Calculated properties

LiAu2Si [Fm-3m] by DFT-HSE06 => enthalpy of formation -0.2 eV/atom
Rb3Cl2Br [No. 164] by DFT-PBEsol => enthalpy of formation -2.0 eV/atom
ZrZnGa2 [P4/mmm] by optB88-vdW => enthalpy of formation -0.5 eV/atom
TiLa2BaO6 [No. 12] by DFT-r2SCAN => enthalpy of formation -3.4 eV/atom
ZnPd2Cu [Fm-3m] by r2SCAN+rVV10 => enthalpy of formation -0.4 eV/atom
Ag8SF6 [No. 148] by DFT-r2SCAN => enthalpy of formation -1.0 eV/atom
Nb4CSb2P [No. 164] by OFR2 => enthalpy of formation -0.5 eV/atom
Ru2ZrN3 [No. 123] by WC (remark: doubtful: it includes the strain energy of another functional's geometry) => enthalpy of formation -0.4 eV/atom